Computed values

Compound; System; Theory; Remark; log10 γ (reaction probability per gas-phase collision with the surface, no blocking by the layer, 300 °C)
surface reaction (CH3)2NNH2* → CH3N(CH2)NH2* + H* over Rh(111) at a Me-amd coverage of 2.5 per nm²; 1.57 nm² cell, Me-amd: N,N'-dimethylacetamidinate; harmonic transition-state theory on rev-vdW-DF2; "this method missed its lab check on clean surfaces' barriers; any barrier to entering the layer is left out; may be too fast, as any rise to the separated fragments isn't counted"; -1.4